{"compound": "monoclinic Mo₂Pr₂C₃", "space_group": "P2₁/c, #14", "method": "DFT (r2SCAN)", "modulus of rigidity (G) [GPa]": 65, "Young's modulus [GPa]": 171}
{"compound": "tetragonal AlFe₅Mn₂", "space_group": "P4/mmm, #123", "method": "DFT (r2SCAN)", "modulus of rigidity (G) [GPa]": 77, "Young's modulus [GPa]": 198}
{"compound": "V5Al4", "space_group": "I4/mmm", "method": "DFT (r2SCAN)", "modulus of rigidity (G) [GPa]": 81, "Young's modulus [GPa]": 202}
{"compound": "YPd6Si4", "space_group": "P-6m2", "method": "DFT (r2SCAN)", "modulus of rigidity (G) [GPa]": 57, "Young's modulus [GPa]": 154}
{"compound": "Fe2P-type Pt₂Ge", "space_group": "P6̄2m, #189", "method": "DFT (r2SCAN)", "modulus of rigidity (G) [GPa]": 36, "Young's modulus [GPa]": 101}
{"compound": "orthorhombic Nb₂N₃", "space_group": "Pnma, #62", "method": "DFT (r2SCAN)", "modulus of rigidity (G) [GPa]": 150, "Young's modulus [GPa]": 390}
{"compound": "rhombohedral Ti₃HfCN₃", "space_group": "R3m, #160", "method": "DFT (r2SCAN)", "modulus of rigidity (G) [GPa]": 191, "Young's modulus [GPa]": 464}
{"compound": "NiIrO4", "space_group": "Cmmm", "method": "r²SCAN+U", "modulus of rigidity (G) [GPa]": 87, "Young's modulus [GPa]": 227}